Calculated properties

Within r2SCAN+rVV10, the reaction SiHCl* → SiH* + Cl* (decomposition of an adsorbed fragment; the group's Cl moves to a surface Ge atom that is two bonds from its site) bridging the two atoms of one dimer (Ge and Ge) on otherwise clean Si(001)-2×1 with a top layer of Ge (lateral cell size 2.36 nm²) (remark: its k-points omit Γ, so the gap may be too wide) is found to have a highest occupied level of the slab (before the step, relative to vacuum) of -5.19 eV and a lowest unoccupied level of the slab (before the step, relative to vacuum) of -4.45 eV.
the gas-phase abstraction Ni(dmap)2 + CH3 → Ni(CH3N(CH3)CHCH(CH3)O)(dmap) + CH4 (dmap: 1-dimethylamino-2-propoxide) was studied in PW6B95-D3(BJ)//ωB97X-D3(BJ) (remark: the same calculation in ωB97M-V missed its lab check on activation energies), where its activation enthalpy at 298 K (from separated reactants, doublet path) equals 33.8 kJ/mol.
Within HISS, a C dopant on a La site (CLa) in hexagonal lanthanum(III) oxide (total spin moment of 1 μB in the -2 charge state and 2 μB in the -3 charge state, with a metastable structure in the -3 charge state) (remark: it has rearranged away from the named sites; one charge is never the lowest (negative U); the same atoms are lower as another defect; from an extrapolated curve; such values missed their lab check) is found to have a relaxation energy (charge -3, from the geometry of charge -2) of 0.95 eV and a Huang Rhys factor (charge -3, from the geometry of charge -2) of 31.
Within HSE06, a Sb dopant on a Ga site (SbGa) in monoclinic gallia (net charge +1, electron spin 1/2, host Ga site with 6 bonds to O averaging 2.00 Å, symmetry close to Cs) (remark: this charge is never the stable one) is found to have a net spin on all the Ga atoms of 0.06 electrons, a net spin on all the O atoms of 0.66 electrons and a net spin on all the Sb atoms of 0.28 electrons.
Within HSE06, near-interface O interstitial in the m-ZrO2(001)/a-SiO2 stack (2.4 Å into the monoclinic ZrO2 from interface 1, bonded to 1 O at charge +2, bonded to 1 Si + 1 Zr at charge -2) (remark: one site in one model; includes a wider rearrangement of the stack; the defect moves or rebonds away from this site; not converged with the cell's size; its depth differs with its charge; this method missed its lab check) is found to have an effective correlation energy U (charge +1) of -2.29 eV.
the gas-phase dissociative ionization e⁻ + Te(NH2)(NHtBu) → Te(NH2) + NHtBu⁺ (rearranged) + 2 e⁻ was studied in ωB97M-V//ωB97X-D3(BJ) (remark: not checked against measurements), where its thermochemical threshold energy at 0 K equals 7.03 eV.
the aqueous cleavage of the Hf-O bond of Hf(OH)3-OTi(OH)3 (a cluster model of doped or mixed HfO2) by acid hydrolysis with H3O⁺ (hydrolysis in 1 M etchant with 3 extra explicit solvent waters) was studied in r2SCAN-D4/SMD//B3LYP-D4 (remark: this method missed its lab check; the metal has fewer neighbors than in many solids, so may react far more easily than its film; the metal may hold too few waters; ωB97M-V's barriers on metals are below measured ones; forms with a further bridge, which can be much lower, were left out), where its Gibbs energy barrier at 25 °C (largest rise from the reactants or any minimum reached first) equals 61.3 kJ/mol and its log10 of the Eyring rate per bond in s⁻¹ (25 °C, 1 mol/L of etchant) equals 2.1.
a layer of atomic H on the Si-terminated TaSi2(10-12) surface (9.8 H atoms/nm²) was studied in BEEF-vdW on rescaled rev-vdW-DF2 geometries (remark: the same calculation in rev-vdW-DF2 missed its lab check on pure metals; metastable, as a structure with another adatom moved lies lower), where its mean adsorption energy per H atom (H taken from gaseous ½ H2, negative if exothermic) equals -0.10 eV.
Within PW6B95-D3(BJ)//ωB97X-D3(BJ), the ligand redistribution RhCl(CO)2(g) + SiF4(g) → RhF(CO)2(g) + SiClF3(g) (remark: not checked against measurements) is found to have a reaction enthalpy at 298 K of 120.0 kJ/mol.
One impact of a neutral 25 eV Ar atom on initially bare TiN(100), after 5.6 exchanges per nm² of N for O (incident along the normal, aimed at a point 0.1 Å from the highest Ti atom, on a line that passes 0.10 Å from Ti 0.2 Å below the top and 1.94 Å from N at the top, slab at 0 K, depths below the host's highest atom, negative above it) was studied in r2SCAN molecular dynamics (remark: one trajectory, not a mean), where its kinetic energy of the slab (at 1.2 fs) equals 0.00 eV, its kinetic energy of the slab (at 7.1 fs) equals 0.00 eV, its kinetic energy of the slab (at 13 fs) equals 0.00 eV, its kinetic energy of the slab (at 18.9 fs) equals 0.01 eV, its kinetic energy of the slab (at 24.9 fs) equals 0.37 eV and its kinetic energy of the slab (at 28.7 fs) equals 4.06 eV.
Within rev-vdW-DF2, the reaction cyclo[C(CH2CH3)CH2CH2CHCH]* → EtCpH* + H* on Rh(100) (EtCpH: 1-ethylcyclopentadiene) (remark: this method missed its lab check) is found to have an activation barrier from the adsorbed reactant of 0.14 eV.
Within r²SCAN, an In atom (bonded to 5 O; 2.81 Å from the defect) at interstitial H (charge +1; as a hydroxyl; nearest metals Zn at 2.6 Å, Ga at 2.8 Å, In at 2.8 Å, In at 2.8 Å and Ga at 2.9 Å) in amorphous In-Ga-Zn-O (In:Ga:Zn = 2:1:3) (remark: such values missed their lab check, which had only other elements; a learned potential made the glass; includes a lasting rearrangement of the glass) is found to have a quadrupole coupling C_Q of ¹¹⁵In of 202 MHz and a field-gradient asymmetry η of 0.76.
Within G0W0@ωB97X-D3(BJ)//ωB97X-D3(BJ), gaseous VO(NH2) (name: amidooxovanadium) (remark: not checked against measurements) is found to have a binding energy of occupied level 7 (counted from the highest, with levels of like energy grouped) of 11.6 eV, a binding energy of occupied level 8 (counted from the highest, with levels of like energy grouped) of 13.2 eV, a binding energy of occupied level 9 (counted from the highest, with levels of like energy grouped) of 15.8 eV, a binding energy of occupied level 10 (counted from the highest, with levels of like energy grouped) of 25.5 eV and a binding energy of occupied level 11 (counted from the highest, with levels of like energy grouped) of 26.9 eV.
Within r2SCAN+rVV10, one Re atom on a free-standing trigonal-prismatic (1H) WSe2 monolayer with two adjacent Se top-bottom pairs missing (TS for passing through the sheet) is found to have a distance from the sheet's mid-plane of 0.00 Å, a Bader charge of Re of -0.23 e, a Hirshfeld moment of Re of 0.42 μB, a net spin moment of 1 μB, a shortest Re-W distance of 2.34 Å and a shortest Re-Se distance of 2.71 Å.
Within r2SCAN on r2SCAN+rVV10 geometries, an N atom (bonded to 3 C; one of 2 alike) of intact adsorbed 1,3-dimethylimidazol-2-ylidene on amorphous SiO2 with 4.1 F atoms/nm² (adsorption density 0.69 nm⁻²) (remark: one small patch, and a learned potential made the glass; the surface is metastable, as it has a lower form) is found to have a Bader charge of N (ground state) of -1.32 e, a Bader charge of N (with the core hole, counting its charge) of -1.21 e and an adsorbate's gain of Bader electrons with the core hole (which overstates the charge transfer) of 0.14.
Within HSE06 on r2SCAN+rVV10 geometries, monoclinic HfO2, space group P21/c, doped with scandium (6.25% of cation sites) and containing 1.56% compensating oxygen vacancies (lattice-matched to the polar phase's (001) plane under +2% biaxial strain, own minimum-energy orientation, cation disorder from a single Hf30Sc2O63 SQS) (remark: not checked against measurements) is found to have a highest filled level relative to the polar Pca21 film's (aligned at the anions) of 0.11 eV and a lowest empty level relative to the polar Pca21 film's (aligned at the anions) of 0.23 eV.
Within DD-r2SCAN, the Ag-vacancy pair (AgZn–VZn) in sphalerite (zinc(II) sulfide) (lowest-energy configuration for each charge state) (remark: not checked against measurements) is found to have a relaxation volume (charge -1, Fermi level at the valence band top) of 1.9 Å³, a relaxation volume (charge -1, Fermi level at the conduction band bottom) of -8.0 Å³, a slope of the formation energy with tensile biaxial strain in the (001) plane (charge -1, Fermi level at the valence band top, minimum over orientations) of -44 meV/%, a slope of the formation energy with tensile biaxial strain in the (001) plane (charge -1, Fermi level at the valence band top, maximum over orientations) of 65 meV/%, a slope of the formation energy with tensile strain under uniaxial stress along [110] (charge -1, Fermi level at the valence band top, minimum over orientations) of -35 meV/% and a slope of the formation energy with tensile strain under uniaxial stress along [110] (charge -1, Fermi level at the valence band top, maximum over orientations) of 78 meV/%.
Within r2SCAN+rVV10 + SOC, an adatom of Al on the Se face of free-standing Janus 2H-MoSSe monolayer (remark: such values missed their lab check) is found to have a transition level above valence band (+1/0) of 1.18 eV, a transition level below conduction band (+1/0) of 0.42 eV, a transition level relative to the vacuum level (+1/0) of -4.64 eV, a transition level above valence band (0/-1) of 1.97 eV, a transition level below conduction band (0/-1) of -0.38 eV and a transition level relative to the vacuum level (0/-1) of -3.84 eV.
A Ga dopant on a Sn site (GaSn) in rutile stannic oxide (μ_tot(q = 0) = 1 μB, μ_tot(q = -1) = 0 μB) was studied in r2SCAN + one-dimensional multiphonon theory with HSE06 coupling (remark: from an extrapolated curve; near or past the s-wave limit, so it only shows fast capture; such values missed their lab check badly, and real capture can be far faster), where its direct multiphonon capture cross-section at 300 K (hole capture at charge -1) equals 6.4e-14 cm².
Within HSE06 on r2SCAN geometries, a Zn atom (bonded to 4 O at 1.93 to 2.03 Å) in amorphous In-Ga-Zn-O (In:Ga:Zn = 1:2:1) (pristine structure from quench run 7) (remark: such values missed their lab check; a learned potential made the glass) is found to have a quadrupole coupling C_Q of ⁶⁷Zn of 17.5 MHz.
Within PBEsol ΔSCF on r2SCAN+rVV10 geometries, an N atom (bonded to C and W, and to 2 Ru of the surface) of intact adsorbed W(NtBu)2(NMe2)2 on bare Ru(0001) surface (adsorption density 0.63 nm⁻²) (remark: not checked against measurements; partly dissociated, with a bond stretched by over 18%; at best metastable, as a reacted form is lower) is found to have a core-level N 1s binding-energy shift (relative to N bonded to C and W in gaseous W(NtBu)2(NMe2)2, after adding the adsorbate-free surface's work function) of 0.30 eV.
Within r²SCAN, an O atom (bonded to 4 In; 3.96 Å from the defect) at interstitial H (charge +1; as a hydroxyl; nearest metals Zn at 2.4 Å, Zn at 2.5 Å, In at 2.6 Å, Zn at 2.6 Å and Zn at 3.0 Å) in indium zinc oxide (amorphous, 2 In per 1 Zn) (remark: not checked against measurements; a learned potential made the glass; without the cell's charged background, about 0.2 eV higher per unit of positive charge; with the core hole its sign may differ) is found to have an initial-state O 1s binding-energy shift (relative to its element's mean in the defect-free film) of 0.21 eV and an initial-state O 1s binding-energy shift (relative to the same atom without the defect) of -0.01 eV.
the surface reaction TiCl* → Ti* + Cl* on the Si/Ti-terminated Ti5Si3(0001) surface was studied in RPBE//rev-vdW-DF2, where its activation barrier from the adsorbed reactant equals 0.54 eV.
the surface reaction RuCl2(CO)3* → RuCl(CO)3* + Cl* on the (110) face of CsCl-type RuSi with mixed Ru–Si termination and 16.5 preadsorbed Ru per nm² (lateral cell area: 0.97 nm²) was studied in harmonic transition-state theory on r2SCAN+rVV10//rev-vdW-DF2 (remark: the same calculation in rev-vdW-DF2 missed its lab check on clean surfaces' barriers; the program warned about an electronic state; an adsorbed state may be short-lived; it may split as it lands; no saddle, as the path falls straight to the products; may be too fast, as any rise to the separated fragments isn't counted; further bonds break past the saddle), where its log10 of the forward rate constant in s⁻¹ (200 °C) equals 12.9, its log10 of the forward rate constant in s⁻¹ (300 °C) equals 12.8 and its log10 of the forward rate constant in s⁻¹ (400 °C) equals 12.6.
hydrogen interstitial in low-density a-InGaZnO4 with a density of 4.75 g cm⁻³ (independent structural model 3 with 168 atoms) was studied in HSE06 (relaxed in HSE06) + transition-state theory with r2SCAN prefactors (remark: a learned potential made the glass; the activation energy is too high, to judge by measurements), where its log10 of the defect's diffusivity in cm²/s (at 100 °C, Fermi level at the conduction band minimum, with trapping at charge -1) equals -22.4, its log10 of the defect's diffusivity in cm²/s (at 200 °C, Fermi level at the conduction band minimum, with trapping at charge -1) equals -18.0, its log10 of the defect's diffusivity in cm²/s (at 300 °C, Fermi level at the conduction band minimum, with trapping at charge -1) equals -15.2 and its log10 of the defect's diffusivity in cm²/s (at 400 °C, Fermi level at the conduction band minimum, with trapping at charge -1) equals -13.2.
Within PBEsol on r2SCAN geometries, a Ge dopant on a Si site (GeSi) in zirconium disilicide (ZrSi2) (space group Cmcm) (most stable of the symmetry-inequivalent sites) (remark: not checked against measurements) is found to have a solution energy (against bulk Ge and bulk Si) of 0.11 eV.
An O atom (bonded to 2 Ga and 1 Zn; 3.87 Å from the defect) at an O vacancy with one H 4.1 Å away (charge -1; as H on metal; the missing O was bonded to 2 Ga and 1 Zn; the metals nearest to the vacant site are Zn at 1.3 Å, Ga at 1.4 Å, Ga at 2.5 Å, Ga at 3.3 Å and Ga at 3.7 Å) in gallium zinc oxide (amorphous, 2 Ga per 1 Zn) was studied in r²SCAN (remark: such values missed their lab check; a learned potential made the glass; metals trap two of the electrons; includes a lasting rearrangement of the glass), where its quadrupole coupling C_Q of ¹⁷O equals 6.05 MHz and its field-gradient asymmetry η equals 0.41.
Within r²SCAN, the 36 Ga atoms in gallium zinc oxide (amorphous, 1 Ga per 1 Zn) (pristine structure from quench run 6) (remark: such values missed their lab check; a learned potential made the glass) is found to have a mean size of the quadrupole coupling C_Q of ⁷¹Ga (over all) of 15.0 MHz, a mean size of the quadrupole coupling C_Q of ⁷¹Ga (over the 32 bonded to 4 O) of 15.2 MHz and a mean size of the quadrupole coupling C_Q of ⁷¹Ga (over the 4 bonded to 5 O) of 13.5 MHz.
The Sr-Ta pair (SrZr–TaZr) in m-zirconium oxide (charge -2, spin 1/2, about C1 symmetry, nucleus: Zr with 7 O at 1.99 to 2.32 Å, 3.92 Å from the atom with the most spin) was studied in r2SCAN on HSE06 geometries, where its net spin on the atom (in its Voronoi cell) equals 0.044 electrons.
Within HISS, the Ti-Li pair (Ti(Hf)–Li(i)) in m-hafnium dioxide (μ_tot(q = +1) = 0 μB, μ_tot(q = 0) = 1 μB) (remark: this method missed its lab check) is found to have a transition level above valence band (+1/0) of 3.54 eV and a transition level below conduction band (+1/0) of 3.04 eV.
A Cl atom (in BCl2; bonded to B; one of 2 alike) of reacted BCl3 (split into BCl2F (with F from the slab, with no bond to the surface) and Cl (on Si)) on fluorine-terminated silicon (111) with one fluorine atom on each outermost silicon atom (adsorption density 0.87 nm⁻²) was studied in r2SCAN ΔSCF on r2SCAN+rVV10 geometries (remark: not checked against measurements; an idealized termination; other products may be lower), where its core-level Cl 2p3/2 binding-energy shift (relative to Cl bonded to B in gaseous BCl3) equals -0.78 eV, its initial-state part of the Cl 2p3/2 shift (relative to Cl bonded to B in gaseous BCl3) equals 0.02 eV and its final-state (screening) part of the Cl 2p3/2 shift (relative to Cl bonded to B in gaseous BCl3) equals -0.80 eV.
an Al vacancy near the interface of SiO2 on the polar faces of Al0.25Ga0.75N (1.4 Å into the Al0.25Ga0.75N from interface 2, the N face, (000-1), of Al0.25Ga0.75N against SiO2, at a site bonded to 4 N) was studied in HSE06 (remark: one site in one model; this method missed its lab check), where its vertical level above valence band of Al0.25Ga0.75N (charge -2 to -3) equals 3.95 eV, its relaxation energy after the vertical transition (charge -2 to -3) equals 0.96 eV, its vertical level above valence band of Al0.25Ga0.75N (charge -3 to -2) equals 2.17 eV, its relaxation energy after the vertical transition (charge -3 to -2) equals 0.82 eV and its mass-weighted displacement ΔQ between the charge states (-2/-3) equals 3.8 amu^½ Å.